Calculated properties

| Compound | Symmetry | System | Method | Remark | Result |
|---|---|---|---|---|---|
| Hf3MoN2 | Amm2 | - | PET-OMat-S (machine-learned potential) | - | lowest optical-branch frequency at the BZ center (negative for an imaginary mode) -40.03 cm^-1 |
| MnFe6Pd | P4/mmm | - | MACE-MPA-0 (machine-learned potential) | - | lowest optical-branch frequency at the BZ center (negative for an imaginary mode) 113.9 cm^-1 |
| ordered Sn0.2Si0.8C | P3m1 | - | MACE-MPA-0+D3(BJ) (machine-learned potential) | - | lowest optical-branch frequency at the BZ center (negative for an imaginary mode) 93.65 cm^-1 |
| MgCd2SSe2 | Imm2 | - | DFT-LDA | doubtful | lowest optical-branch frequency at the BZ center (negative for an imaginary mode) 43.60 cm^-1 |
| MgCdZn2O4 | Amm2 | +0.75% uniaxial strain along [010] | GGA-PBE | - | lowest optical-branch frequency at the BZ center (negative for an imaginary mode) 56.25 cm^-1 |
| ordered Sn0.5Si0.5O2 | I4_1md | - | rigid-ion Morse (force field) | - | lowest optical-branch frequency at the BZ center (negative for an imaginary mode) -213.0 cm^-1 |
| KNaAl2Te4 | I422 | +1.5% uniaxial strain along [001] | r²SCAN | - | lowest optical-branch frequency at the BZ center (negative for an imaginary mode) 21.83 cm^-1 |
| ordered Ge0.75Si0.25 | P-4m2 | - | GGA-PBEsol | - | lowest optical-branch frequency at the BZ center (negative for an imaginary mode) 81.27 cm^-1 |
| palladium ditelluride | Pa-3 | 1 GPa | GGA-PBE | - | lowest optical-branch frequency at the BZ center (negative for an imaginary mode) 43.69 cm^-1 |
| matlockite-type SrFCl | P4/nmm | - | vdW-DF2 | - | lowest optical-branch frequency at the BZ center (negative for an imaginary mode) 102.3 cm^-1 |
| TiW | Cmmm | under uniaxial strain of +3.6% in the [001] direction, other dimensions fixed | EAM (force field) | - | lowest optical-branch frequency at the BZ center (negative for an imaginary mode) 79.82 cm^-1 |
| GaInO3 | R3c | - | GGA-PBEsol | - | lowest optical-branch frequency at the BZ center (negative for an imaginary mode) 133.7 cm^-1; average high-frequency dielectric constant 4.784 |